Calculated properties

Task: estimate the r²SCAN+SOC result for Sb on the Sn site (site 2 of 2) in ordered Sn₀.₃₇₅Si₀.₆₂₅ (space group I4̄2m) (1 in 15).
Answer: computed largest gap near E_F 0.544 eV and computed energy gap between occupied and unoccupied states 0.000 eV

Task: estimate the GGA-PBEsol result for GaNZr₃ (space group Cmcm).
Answer: lowest optical phonon frequency at Γ (imaginary shown as negative) 115.3 1/cm

Task: estimate the HISS result for Hf on the Au site in Au₄Ti (space group I4/m) (6.25% Hf).
Answer: DOS within ~0.4 eV of E_F 0.355 states/eV per atom

Q: What does GGA-PBEsol give for Co₃Ni (space group I4/mmm)?
A: The cell volume per atom is 10.4 Å³ per atom.